DFT results

one-shot HSE06 on r²SCAN+rVV10 orbitals and geometries predicts that a free-standing (-111) film of 5 cation layers cut from monoclinic (P21/c) HfO2 (with 4 × (O replaced by NH) on each face per 44 Å² cell) (remark: not checked against measurements; sensitive to the arrangement of H) has a change in ionisation energy from the bare film (from the bulk band edge, mean of both faces) of -1.91 eV. one-shot HSE06 on r²SCAN+rVV10 orbitals and geometries gives a vacuum-separated Hf0.5Zr0.5O2 (011) slab containing 8 cation layers and constructed from the monoclinic structure (space group P21/c) (alternating Hf/Zr layers, coverage of 5 H2O per 38 Å² surface cell on each side) (remark: not checked against measurements; some molecules are loosely bound and turn easily; sensitive to the arrangement of H) a change in ionisation energy from the bare film (from the bulk band edge, mean of both faces) of -0.50 eV.